Formula, Space group, measured, Functional, Mean hole mass in HSE06 [mₑ]
orthorhombic Zn₂NCl, Pna2₁, -, "HSE06 with spin-orbit coupling where it matters, averaged at 300 K, over all directions", 1.93
zinc-blende CdSe, F-43m, CdSe (P63mc): hole mass = 0.6 m_e, "HSE06 with spin-orbit coupling where it matters, averaged at 300 K, over all directions", 0.70
orthorhombic TlIn₂GaTe₄, I222, -, "HSE06 with spin-orbit coupling where it matters, averaged at 300 K, over all directions", 0.43
orthorhombic BaCdS₂, Pnma, -, "HSE06 with spin-orbit coupling where it matters, averaged at 300 K, over all directions", 0.92